Simulation summary

We ran optB86b-vdW on r2SCAN geometries on Ni migration by the interstitial mechanism in Ti [P63/mmc] (remark: not checked against measurements) and found that its solution energy at the highest saddle point, relative to bulk Ni is 1.24 eV.
We ran RPBE on r2SCAN geometries on Pd migration by the interstitial mechanism in WSi2 [I4/mmm] (remark: not checked against measurements; may not be converged with the cell's size) and found that its solution energy at the highest saddle point, relative to bulk Pd is 7.25 eV.